DFT results

(2×1) phase of Cl-covered Si(001), band of the Si-Cl stretch of Cl bonded to Si (mixed with the Si-Si stretch of Si bonded to three Cl and Si; one mode per cell) at the reacting site after the step SiCl2(g) + Cl* → SiCl3* (at a surface Si atom), 2.4 nm² cell
functional: rev-vdW-DF2
remark: the product may have lower forms
harmonic wavenumber: 516 1/cm

amorphous SiO2 surface carrying 4.1 × 10¹⁴ OH/cm², band of the Si-O stretch of OH bonded to Si (mixed with the motion of the slab's own bonds; 4 modes per cell) at the reacting site before the step O-H* + Hf(NEtMe)4 → O-Hf(NEtMe)3* + HNEtMe, 1.5 nm² cell
functional: r²SCAN+rVV10
remark: such values missed their lab check in r2SCAN+rVV10; one small patch, and a learned potential made the glass
harmonic vibrational frequency (intensity-weighted average): 964 1/cm
harmonic band position after H → D exchange: 918 1/cm

hydroxylated monoclinic HfO2(-111) with terminal and bridging OH densities of 2.3 and 2.3 nm⁻² respectively, band of the Hf-O stretch of O bonded to C and Hf (mixed with the antisymmetric Hf-O stretch of O bonded to C and two Hf; one mode per cell) at the reacting site after the step O-H* + Hf(OMe)4 → O-Hf(OMe)3* + MeOH, 1.3 nm² cell
functional: PBEsol
remark: such values missed their lab check in r2SCAN+rVV10; the product may have lower forms
harmonic wavenumber: 476 1/cm